Computed values

We ran r2SCAN with half a core hole on an O atom (neighbours Zn at 1.91 Å (which has 4 O), Zn at 2.08 Å (4 O), In at 2.09 Å (5 O), In at 2.22 Å (5 O)) in amorphous In-Ga-Zn-O (In:Ga:Zn = 2:1:2) (no defects, quench #3, broadening = 1 eV, energy calibrated to expt. ZnO peak) (remark: not checked against measurements; a learned potential made the glass) and found that its O K-edge absorption cross section at the 1st of 3 peaks is 1.01 Mb, its σ_abs at O K-edge peak 2 of 3 is 1.05 Mb and its O K-edge XANES peak cross-section (peak 3 of 3) is 0.67 Mb.

We ran LAK with a full core hole on r2SCAN geometries on an O atom (neighbours Zn at 1.97 Å (which has 4 O), Zn at 2.04 Å (3 O), Zn at 2.07 Å (4 O), In at 2.13 Å (5 O); 2.78 Å from the defect) at an O vacancy (charge 0; the missing O was bonded to 1 Ga and 2 Zn; nearest metals Zn at 1.6 Å, Ga at 1.7 Å, Zn at 1.8 Å, Zn at 2.7 Å and Zn at 3.3 Å) in amorphous InGaZnO₄ (a-InGaZnO₄) (1 eV broadening applied, energy calibrant: measured ZnO peak) (remark: not checked against measurements; a learned potential made the glass) and found that its O K-edge absorption cross section at the 1st of 5 peaks is 1.02 Mb, its σ_abs at O K-edge peak 2 of 5 is 1.04 Mb, its O K-edge XANES peak cross-section (peak 3 of 5) is 0.81 Mb, its photoabsorption cross-section σ at O K-edge peak 4 of 5 is 0.41 Mb and its photoabsorption cross-section σ at O K-edge peak 5 of 5 is 0.43 Mb.

We ran r2SCAN with half a core hole on an O atom (neighbours Ga at 1.83 Å (which has 4 O), Ga at 1.93 Å (4 O), Ga at 2.02 Å (5 O); 2.38 Å from the defect) at an O vacancy (charge 0; the missing O was bonded to 4 Ga; nearest metals Ga at 1.4 Å, Ga at 2.0 Å, Ga at 2.1 Å, Ga at 2.2 Å and Ga at 3.4 Å) in amorphous Ga₂O₃ (a-Ga₂O₃) (1 eV broadening applied, energy calibrant: measured ZnO peak) (remark: not checked against measurements; a learned potential made the glass) and found that its O K-edge absorption cross section at the 1st of 3 peaks is 1.06 Mb, its σ_abs at O K-edge peak 2 of 3 is 0.94 Mb and its O K-edge XANES peak cross-section (peak 3 of 3) is 0.79 Mb.

We ran LAK with a full core hole on r2SCAN geometries on an O atom (neighbours Zn at 1.92 Å (which has 5 O), In at 2.00 Å (5 O), In at 2.06 Å (6 O)) in amorphous In-Ga-Zn-O (In:Ga:Zn = 4:1:1) (no defects, quench #2, broadening = 1 eV, energy calibrated to expt. ZnO peak) (remark: not checked against measurements; a learned potential made the glass) and found that its O K-edge absorption cross section at the 1st of 2 peaks is 0.83 Mb and its σ_abs at O K-edge peak 2 of 2 is 0.54 Mb.

When an O atom (neighbours Zn at 1.94 Å (which has 4 O), In at 2.13 Å (6 O), In at 2.14 Å (6 O), Zn at 2.18 Å (5 O)) in amorphous In-Zn oxide (In:Zn = 1:1) (defect-free, quenched sample 2, 1 eV broadening, energy scale calibrated to ZnO's measured peak) is calculated with r2SCAN with a full core hole (remark: not checked against measurements; a learned potential made the glass), the O K-edge absorption cross section at the 1st of 2 peaks is 0.76 Mb and the σ_abs at O K-edge peak 2 of 2 is 0.97 Mb.

When an O atom (neighbours Zn at 1.98 Å (which has 4 O), In at 2.06 Å (5 O), In at 2.09 Å (6 O)) in amorphous In-Ga-Zn-O (In:Ga:Zn = 2:1:1) (no defects, quench #2, broadening = 1 eV, energy calibrated to expt. ZnO peak) is calculated with r2SCAN with a full core hole (remark: not checked against measurements; a learned potential made the glass), the O K-edge absorption cross section at the 1st of 3 peaks is 0.87 Mb, the σ_abs at O K-edge peak 2 of 3 is 0.78 Mb and the O K-edge XANES peak cross-section (peak 3 of 3) is 0.37 Mb.

We ran r2SCAN with half a core hole on the mean spectrum of 8 random O atoms in amorphous In-Ga-Zn-O (In:Ga:Zn = 1:1:2) (no defects, quench #4, broadening = 1 eV, energy calibrated to expt. ZnO peak) (remark: not checked against measurements; a learned potential made the glass) and found that its X-ray absorption cross section at the single peak of the oxygen K edge is 1.02 Mb.

We ran r2SCAN with a full core hole on an O atom (of a hydroxyl; neighbours Zn at 1.94 Å (which has 4 O), Ga at 1.96 Å (5 O), Zn at 2.23 Å (5 O); H at 0.978 Å; 0.98 Å from the defect) at interstitial H (charge +1; as a hydroxyl; nearest metals Ga at 2.3 Å, Zn at 2.4 Å, Ga at 2.5 Å, Zn at 2.7 Å and Ga at 2.9 Å) in amorphous In-Ga-Zn-O (In:Ga:Zn = 1:2:1) (1 eV broadening applied, energy calibrant: measured ZnO peak) (remark: not checked against measurements; a learned potential made the glass) and found that its O K-edge absorption cross section at the 1st of 3 peaks is 1.39 Mb, its σ_abs at O K-edge peak 2 of 3 is 1.39 Mb and its O K-edge XANES peak cross-section (peak 3 of 3) is 0.51 Mb.

When an O atom (of a hydroxyl; neighbours Zn at 2.04 Å (which has 5 O), Zn at 2.05 Å (4 O), In at 2.14 Å (5 O); H at 0.991 Å; 0.99 Å from the defect) at interstitial H (charge +1; as a hydroxyl; nearest metals In at 2.5 Å, Zn at 2.5 Å, Zn at 2.5 Å, Zn at 2.7 Å and In at 2.8 Å) in amorphous In-Ga-Zn oxide (In:Ga:Zn = 1:1:4) (1 eV broadening, energy scale calibrated to ZnO's measured peak) is calculated with LAK with a full core hole on r2SCAN geometries (remark: not checked against measurements; a learned potential made the glass; includes a lasting rearrangement of the glass), the O K-edge absorption cross section at the 1st of 2 peaks is 1.27 Mb and the σ_abs at O K-edge peak 2 of 2 is 1.27 Mb.

When an O atom (neighbours In at 2.08 Å (which has 6 O), In at 2.14 Å (5 O), In at 2.15 Å (5 O), In at 2.63 Å (5 O); 2.65 Å from the defect) at an O vacancy (charge 0; the missing O was bonded to 3 In; nearest metals In at 1.8 Å, In at 1.8 Å, In at 2.1 Å, Ga at 3.6 Å and Zn at 3.7 Å) in amorphous In-Ga-Zn oxide (In:Ga:Zn = 3:1:2) (1 eV broadening, energy scale calibrated to ZnO's measured peak) is calculated with r2SCAN with a full core hole (remark: not checked against measurements; a learned potential made the glass), the O K-edge absorption cross section at the 1st of 2 peaks is 1.09 Mb and the σ_abs at O K-edge peak 2 of 2 is 0.66 Mb.

When an O atom (neighbours Ga at 1.87 Å (which has 4 O), Ga at 1.88 Å (4 O), Ga at 1.91 Å (3 O); 3.16 Å from the defect) at an O vacancy (charge 0; the missing O was bonded to 2 In and 1 Ga; nearest metals Ga at 1.5 Å, In at 1.7 Å, In at 2.7 Å, Ga at 3.1 Å and Ga at 3.2 Å) in amorphous In-Ga oxide (In:Ga = 1:1) (1 eV broadening, energy scale calibrated to ZnO's measured peak) is calculated with r2SCAN with half a core hole (remark: not checked against measurements; a learned potential made the glass), the O K-edge absorption cross section at the 1st of 3 peaks is 1.22 Mb, the σ_abs at O K-edge peak 2 of 3 is 1.02 Mb and the O K-edge XANES peak cross-section (peak 3 of 3) is 0.49 Mb.

When an O atom (neighbours Ga at 1.84 Å (which has 4 O), Zn at 2.11 Å (4 O), Zn at 2.17 Å (4 O), In at 2.19 Å (5 O)) in amorphous In-Ga-Zn-O (In:Ga:Zn = 1:3:6) (no defects, quench #1, broadening = 1 eV, energy calibrated to expt. ZnO peak) is calculated with LAK with a full core hole on r2SCAN geometries (remark: not checked against measurements; a learned potential made the glass), the O K-edge absorption cross section at the 1st of 2 peaks is 0.97 Mb and the σ_abs at O K-edge peak 2 of 2 is 0.86 Mb.

We ran LAK with a full core hole on r2SCAN geometries on an O atom (of a hydroxyl; neighbours Zn at 2.03 Å (which has 4 O), Zn at 2.04 Å (4 O), Zn at 2.09 Å (4 O); H at 1.003 Å; 1.0 Å from the defect) at interstitial H (charge +1; as a hydroxyl; nearest metals Zn at 2.3 Å, Zn at 2.4 Å, Zn at 2.4 Å, Zn at 2.6 Å and Zn at 2.6 Å) in amorphous indium zinc oxide with an atomic In:Zn ratio of 1:3 (1 eV broadening applied, energy calibrant: measured ZnO peak) (remark: not checked against measurements; a learned potential made the glass) and found that its X-ray absorption cross section at the single peak of the oxygen K edge is 1.43 Mb.

When an O atom (neighbours In at 2.04 Å (which has 5 O), In at 2.08 Å (5 O), In at 2.15 Å (6 O)) in amorphous In-Ga-Zn-O (In:Ga:Zn = 4:2:3) (defect-free quenched model 3 in its rearranged, lower-energy state, convolved with a 1 eV broadening function, energy axis calibrated on the observed ZnO peak) is calculated with LAK with a full core hole on r2SCAN geometries (remark: not checked against measurements; a learned potential made the glass), the O K-edge absorption cross section at the 1st of 2 peaks is 0.93 Mb and the σ_abs at O K-edge peak 2 of 2 is 0.76 Mb.

We ran LAK with a full core hole on r2SCAN geometries on an O atom (of a hydroxyl; neighbours Zn at 2.08 Å (which has 4 O), In at 2.18 Å (5 O), In at 2.35 Å (6 O); H at 0.985 Å; 0.99 Å from the defect) at interstitial H (charge +1; as a hydroxyl; nearest metals In at 2.5 Å, In at 2.7 Å, Zn at 2.7 Å, In at 2.9 Å and In at 3.1 Å) in amorphous In-Ga-Zn oxide (In:Ga:Zn = 10:1:1) (1 eV broadening, energy scale calibrated to ZnO's measured peak) (remark: not checked against measurements; a learned potential made the glass) and found that its O K-edge absorption cross section at the 1st of 2 peaks is 1.60 Mb and its σ_abs at O K-edge peak 2 of 2 is 0.65 Mb.

We ran LAK with a full core hole on r2SCAN geometries on an O atom (neighbours Ga at 1.87 Å (which has 4 O), Ga at 1.88 Å (4 O), Ga at 2.04 Å (5 O)) in amorphous In-Ga-Zn-O (In:Ga:Zn = 1:3:2) (no defects, quench #2, broadening = 1 eV, energy calibrated to expt. ZnO peak) (remark: not checked against measurements; a learned potential made the glass) and found that its O K-edge absorption cross section at the 1st of 2 peaks is 1.58 Mb and its σ_abs at O K-edge peak 2 of 2 is 0.47 Mb.